Simulation summary

Q: What does r2SCAN+rVV10 give for a neutral In atom on Si's site in H-covered Si(110) (1.25 nm² cell)?
A: The change in the cell's outward dipole (with In in the top atomic layer, from the slab with In in the sixth atomic layer) is -0.25 e Å, the change in the cell's outward dipole (with In in the second atomic layer, from the slab with In in the sixth atomic layer) is -0.15 e Å, the change in the cell's outward dipole (with In in the third atomic layer, from the slab with In in the sixth atomic layer) is -0.13 e Å, the change in the cell's outward dipole (with In in the fourth atomic layer, from the slab with In in the sixth atomic layer) is -0.09 e Å and the change in the cell's outward dipole (with In in the top atomic layer, without that site's H, from the slab with In in the sixth atomic layer) is 0.03 e Å.

Q: What does optB88-vdW//r2SCAN+rVV10 give for FC6H4NH2 adsorbed on clean (0001) surface of ruthenium (surface cell area 1.01 nm²) (remark: not checked against measurements)?
A: The molecular adsorption energy (negative if bound) is -2.62 eV.

Task: estimate the a collision-limit estimate on PBE0-D3(BJ) result for the gas-phase reaction SiPh(OMe)3 → Si(OMe)3 + Ph (remark: not checked against measurements).
Answer: log10 of the upper-bound first-order rate constant (s⁻¹) in the high-pressure limit at 200 °C -27.8, log10 of the upper-bound first-order rate constant (s⁻¹) in the high-pressure limit at 300 °C -19.5 and log10 of the upper-bound first-order rate constant (s⁻¹) in the high-pressure limit at 400 °C -13.6

Task: estimate the RPBE on rescaled r2SCAN geometries result for vacancy-trapped hydrogen in Cu (space group No. 225) (H coordination: 5 Cu, incl. E_f(vacancy), H source: H2 gas) (remark: not checked against measurements).
Answer: solution energy without ZPE correction 1.31 eV and solution energy including r2SCAN zero-point energy 1.32 eV

Task: estimate the LAK on r2SCAN geometries result for an In atom (bonded to 5 O; to 6 O without the defect; 2.29 Å from the defect) at an O vacancy (charge 0; the missing O was bonded to 3 In; nearest metals In at 1.8 Å, In at 2.3 Å, In at 2.3 Å, Ga at 3.6 Å and Zn at 3.6 Å) in amorphous InGaZnO4 with a low mass density of 5.53 g cm⁻³ (remark: such values missed their lab check, which had only other elements; a learned potential made the glass).
Answer: ¹¹⁵In quadrupolar coupling constant C_Q 165 MHz

Q: What does LC-ωPBE-D3(BJ)/SMD//B3LYP-D4 give for Si nitride Si-N bond cleavage by F⁻ (Si(NH2)(OH)2-NH2 cluster, water as solvent) (associative attack at 1 molar etchant, with 3 more water molecules included explicitly) (remark: this method missed its lab check)?
A: The Gibbs free energy of the reactant complex relative to the separated reactants at 25 °C is 26.2 kJ mol⁻¹, the G_rel of the 1st TS (forming Si–F bond, 25 °C, zero at separated reactants) is 65.8 kJ mol⁻¹, the G(first intermediate, adduct) − G(separated reactants) at 25 °C is 43.8 kJ mol⁻¹, the relative free energy of the second transition structure (H transfer) at 25 °C, with the sum of the isolated reactants set to zero is 52.1 kJ mol⁻¹, the Gibbs free energy change from the separated reactants to the second intermediate, an adduct, at 25 °C is 37.9 kJ mol⁻¹ and the Gibbs free energy of the third intermediate (adduct) relative to the separated reactants at 25 °C is 31.6 kJ mol⁻¹.

Task: estimate the HSE06 hybrid DFT result for ScPdZn (space group Cmcm) (r2SCAN structure, axes a < c < b).
Answer: ballistic conductance per unit area across the (111) plane 0.626 ×10¹⁵ S/m²

Q: What does r2SCAN + spin-orbit coupling give for intermetallic LaNi2Al3 (space group No. 63) (structure relaxed with r2SCAN, axes chosen so that a > b > c)?
A: The product of bulk resistivity and electron mean free path for current along a, with constant mean free path is 15.5 ×10⁻¹⁶ Ω m², the product of bulk resistivity and electron mean free path for current along b, with constant mean free path is 21.3 ×10⁻¹⁶ Ω m², the c-axis ρ₀λ figure of merit in the constant-mean-free-path approximation is 24.1 ×10⁻¹⁶ Ω m² and the product of bulk resistivity and electron mean free path ρ_0λ (constant λ, conductivity averaged over directions) is 19.6 ×10⁻¹⁶ Ω m².